First-principles data

compound & symmetry & case & method & remark & result \\
\hline
MgY2Ni4Sn3 & P-4m2 & - & PBEsol & - & density of states within about 0.2 eV of the Fermi level 0.678 states/eV per atom \\
cobalt silicide (Co$_5$Si) & P$\bar{3}$m1, trigonal & - & PBEsol & - & density of states within about 0.2 eV of the Fermi level 1.355 states/eV per atom; spin polarisation near the Fermi level -64.93 %; largest spin moment on one atom 1.590 μB \\
yttrium chromium carbide (Y$_2$Cr$_2$C$_3$) & C2/m, monoclinic & -1% biaxial strain in the (001) plane & PBEsol & - & density of states within about 0.2 eV of the Fermi level 0.631 states/eV per atom; energy relative to the unstrained cell 2.271 meV/atom; mean in-plane stress, positive in tension -2.897 GPa \\
ordered Zr$_{0.5}$Ti$_{0.5}$Se$_2$ & P2/m, monoclinic & - & vdW-DF & - & density of states within about 0.2 eV of the Fermi level 0.136 states/eV per atom \\
cobalt nickel tungsten phosphide (CoNiW$_2$P$_4$) & P$\bar{3}$m1, trigonal & at 3 GPa & r2SCAN & - & density of states within about 0.2 eV of the Fermi level 0.304 states/eV per atom \\
AlB2-type BaGa$_2$ & - & - & PBEsol & - & density of states within about 0.2 eV of the Fermi level 0.671 states/eV per atom; mean Fermi velocity 2.986 10⁵ m/s \\
lead zinc telluride (PbZn$_4$Te$_5$) & R$\bar{3}$m, rhombohedral & - & LDA & doubtful & density of states within about 0.2 eV of the Fermi level 0.303 states/eV per atom \\
Li-Al compound LiAl$_2$ & Fm$\bar{3}$m, cubic & - & HSEsol & - & density of states within about 0.2 eV of the Fermi level 0.303 states/eV per atom; mean Fermi velocity 13.34 10⁵ m/s \\
ordered CdSe$_{0.6}$Te$_{0.4}$ & C2/m, monoclinic & at 1.5 GPa & PBEsol & - & density of states within about 0.2 eV of the Fermi level 0.277 states/eV per atom \\
Nb-Ta-Mo compound Nb$_4$Ta$_3$Mo$_2$ & P$\bar{3}$m1, trigonal & - & PBEsol & doubtful & density of states within about 0.2 eV of the Fermi level 0.982 states/eV per atom \\
scandium bismuth telluride (Sc$_3$BiTe$_2$) & Immm, orthorhombic & - & r2SCAN & - & density of states within about 0.2 eV of the Fermi level 0.647 states/eV per atom \\
niobium vanadium nitride (NbVN$_2$) & Pmm2, orthorhombic & +0.5% uniaxial strain along [010] & TPSS & - & density of states within about 0.2 eV of the Fermi level 0.125 states/eV per atom \\
Ir-Sn compound Ir$_7$Sn & Fm$\bar{3}$m, cubic & - & r2SCAN & doubtful: the average over energy may be far from the value at the Fermi level itself, and can even change the other way & density of states within about 0.2 eV of the Fermi level 0.743 states/eV per atom \\
Rh-Pt-Ni compound Rh$_3$Pt$_2$Ni & P3m1, trigonal & - & LDA & not the ground state & density of states within about 0.2 eV of the Fermi level 1.994 states/eV per atom; spin polarisation near the Fermi level -4.88 %; largest spin moment on one atom 0.670 μB \\
manganese nickel silicide (MnNiSi) & P6$_3$/mmc, hexagonal & at 1.5 GPa & HSE06 & - & density of states within about 0.2 eV of the Fermi level 0.256 states/eV per atom; spin polarisation near the Fermi level -18.92 %; largest spin moment on one atom 4.024 μB \\
tungsten niobium carbide (W$_2$Nb$_2$C$_3$) & C2/m, monoclinic & - & rMS-RPBEl & - & density of states within about 0.2 eV of the Fermi level 0.365 states/eV per atom \\
Ca-Au-Hg compound CaAuHg$_3$ & I4mm, tetragonal & - & vdW-DF3-opt2 & - & density of states within about 0.2 eV of the Fermi level 0.433 states/eV per atom \\
Ba-Pt-Ag compound BaPt$_4$Ag & F$\bar{4}$3m, cubic & - & LDA (VWN) & - & density of states within about 0.2 eV of the Fermi level 0.548 states/eV per atom \\
calcium mercury germanide (CaHgGe) & P6$_3$/mmc, hexagonal & - & r2SCAN & - & density of states within about 0.2 eV of the Fermi level 0.120 states/eV per atom \\
platinum palladium phosphide (PtPd$_3$P) & C2/m, monoclinic & +2% biaxial strain in the (001) plane, other dimensions held & SCAN & - & density of states within about 0.2 eV of the Fermi level 0.435 states/eV per atom \\
rhenium gallium carbide (Re$_2$GaC) & P6$_3$/mmc, hexagonal & - & rev-vdW-DF2 & - & density of states within about 0.2 eV of the Fermi level 0.819 states/eV per atom \\
Co-Cu-Al compound CoCu$_2$Al$_4$ & C2/m, monoclinic & +3% biaxial strain in the (001) plane & HISS & - & density of states within about 0.2 eV of the Fermi level 0.265 states/eV per atom; energy relative to the unstrained cell 5.377 meV/atom; mean in-plane stress, positive in tension 1.030 GPa \\
calcium iridium aluminum oxide (Ca$_2$IrAlO$_6$) & C2/m, monoclinic & - & PBEsol & - & density of states within about 0.2 eV of the Fermi level 0.577 states/eV per atom; spin polarisation near the Fermi level -8.32 %; largest spin moment on one atom 0.408 μB \\
strontium barium yttrium telluride (SrBa$_2$YTe$_4$) & P2/m, monoclinic & - & PBEsol & - & density of states within about 0.2 eV of the Fermi level 0.298 states/eV per atom; shear modulus (Hill average) 22.60 GPa; Young's modulus (Hill average) 57.22 GPa; Poisson's ratio (Hill average) 0.266; longitudinal speed of sound in a polycrystal 3.571 km/s; transverse speed of sound in a polycrystal 2.017 km/s \\